First-principles data

the reaction SiCl(CH3)2* → SiClCH3* + CH3* on W(110) by rev-vdW-DF2 (remark: this method missed its lab check; further bonds break past the saddle) → activation barrier from the adsorbed reactant 0.53 eV
substitutional chlorine impurity (Cl_O) in an amorphous oxide of In and Ga in the atomic ratio 1:1 by HSE06 (relaxed in HSE06) (remark: a learned potential made the glass; not checked against measurements) → standard deviation over sites of the reaction energy of filling the O vacancy (from ½Cl2, charge +2 when empty and +1 when filled, Fermi level at the conduction band minimum) 0.70 eV
HfO<sub>2</sub>(-111) (monoclinic, hydroxylated, 2.3 terminal OH nm⁻² + 2.3 bridging OH nm⁻²), C atom (in C6H16HfN2; bonded to 3 H and C; C-C 1.52 Å) of the adsorbed product of the step O-H* + O-Hf(NEtMe)3* → (O)2Hf(NEtMe)2* + HNEtMe (earlier: Hf(NEtMe)4 binds at O-H and loses NEtMe as HNEtMe), coverage 0.76 per nm² by r2SCAN+rVV10 (remark: the product may have lower forms) → shortest bond length C-H 1.09 Å, longest bond length C-H 1.10 Å, height above the adsorbate-free surface's top heavy atom 2.0 Å
interstitial H in amorphous Ga-Zn oxide (Ga:Zn = 1:5), mean over sites by DD-PBE0 (remark: a learned potential made the glass; not checked against measurements; some of its traps are shallow in r2SCAN, and may ionise in a larger cell) → transition level below conduction band (+1/-1) -0.02 eV, transition level below conduction band (+1/-1, after any downhill hop at each charge) -0.01 eV
aqueous conversion of [Zr(HPO4)(OH)2(H2O)3] (pentagonal bipyramidal, singlet, ligand bound by 2 phosphoryl O, protonated at phosphoryl O) to [Zr(HPO4)(OH)2(H2O)3] (octahedral, singlet, ligand bound by 1 phosphoryl O, protonated at phosphoryl O), ligand, in any protonation state: phosphate by LC-ωPBE-D3(BJ)/SMD//B3LYP-D4 with no outer waters (remark: not checked against measurements) → standard Gibbs energy change at 25 °C 6.3 kJ/mol
hydrogen interstitial in a-Ga<sub>2</sub>O<sub>3</sub>, 180-atom sample no. 2 by r2SCAN (remark: a learned potential made the glass; not checked against measurements; the RPA puts such levels lower in energy) → transition level below conduction band (+1/-1, between each charge's most stable site, counting only the hydride at -1) -0.12 eV, transition level below conduction band (+1/-1, between each charge's most stable site) -0.12 eV
electron-attachment-induced cleavage of vapor-phase SeOCl<sub>2</sub> into neutral SeCl<sub>2</sub> and the atomic oxygen anion by CCSD(T)//ωB97X-D3(BJ) (remark: not checked against measurements) → thermochemical threshold energy at 0 K 2.29 eV
the reaction CH3NCCH* → CH2NCCH* + H* on Ru(10-11) by r2SCAN+rVV10//rev-vdW-DF2 (remark: not checked against measurements) → reaction energy (each species adsorbed separately) -0.06 eV